Calculated properties

compound & space group & system & functional & result \\
\hline
CeCu2Ge2 & #139 & (101) facet, half a layer of Ce termination above Cu & r2SCAN & vertical relaxation of surface cerium (negative towards the centre of the slab) -0.26 angstrom \\
ordered MgSe0.5S0.5 & #166 & (10-17) facet, half a layer of Se termination above Mg & r2SCAN & vertical relaxation of surface selenium (negative towards the centre of the slab) 0.33 angstrom \\
ordered GeTe0.25Se0.75 & #160 & (11-20) facet, half a layer of Ge2Se2 termination above Ge2TeSe & r2SCAN+rVV10 & vertical relaxation of surface germanium (negative towards the centre of the slab) -0.08 angstrom; vertical relaxation of surface selenium (negative towards the centre of the slab) -0.16 angstrom \\
Ba5Mg2 & #72 & (021) facet, Ba termination above Ba and BaMg2 & r2SCAN & vertical relaxation of surface barium (negative towards the centre of the slab) -0.22 angstrom \\